crystal	symmetry	experiment	method	remark	result
film of fcc Ag (100) on monoclinic TaON (11-1)	-	-	r2SCAN+rVV10 with HSE06 band edges	this method failed a lab check: a barrier's change between two metals on one substrate	n-type Schottky barrier height 0.221 eV; p-type Schottky barrier height 2.86 eV
Ti5Ga2N	I4/mmm	-	r2SCAN meta-GGA	-	total magnetic moment per atom 0.00 μ_B/atom
P63/mmc Pt2B(10-10) on F-43m BeS(110)	-	-	r2SCAN+rVV10	-	shortest film–substrate distance 1.94 Å; dipole potential step across the interface 0.722 eV
Fm-3m BaF2(111) on Fm-3m CaF2(111)	-	-	r2SCAN+rVV10	-	work of separation 0.457 J/m2; shortest film–substrate distance 2.20 Å; dipole potential step across the interface -0.357 eV
Bi2Ir2O7 pyrochlore	-	-	r2SCAN meta-GGA	-	total magnetic moment per atom 0.00 μ_B/atom
film of tetragonal CuMnAs (001) on rock-salt MgO (100)	-	-	r2SCAN+rVV10	-	shortest film–substrate distance 2.20 Å; dipole potential step across the interface 1.70 eV
Ta4TiVW4	R-3m	-	r2SCAN meta-GGA	-	elastic shear modulus 58 GPa; modulus of elasticity in tension 160 GPa
Cu (111) on Mo2C (111)	-	Cu on Mo2C: work of adhesion = 2.5 J/m² (1373 K, liquid metal, nonreactive, contact angle)	r2SCAN+rVV10	-	work of separation 3.08 J/m2; interfacial work of adhesion (bounded above by 2γ of the metal) 3.08 J/m2; wetting angle θ 48.7 deg; vertical distance across the interface 1.32 Å
film of cubic Li2Te (110) on cubic Li2AgSb (100), lattice match 3	-	-	r2SCAN+rVV10	-	work of separation 0.498 J/m2; shortest film–substrate distance 2.66 Å; dipole potential step across the interface 0.202 eV
film of hexagonal Ta2AlC (0001) on cubic Ge (111)	-	-	r2SCAN+rVV10 with HSE06 band edges	this method failed a lab check: a barrier's change between two metals on one substrate	n-type Schottky barrier height 0.485 eV; p-type Schottky barrier height 0.186 eV
film of trigonal La2O3 (0001) on trigonal CaMg2As2 (0001)	-	-	r2SCAN+rVV10	-	work of separation 0.915 J/m2; shortest film–substrate distance 2.03 Å; dipole potential step across the interface 0.0508 eV
film of tetragonal Cu2ZnGeS4 (110) on tetragonal HgCdTe2 (112) [zincblende (110)]	-	-	r2SCAN+rVV10	-	work of separation 0.373 J/m2; shortest film–substrate distance 2.52 Å; dipole potential step across the interface 0.686 eV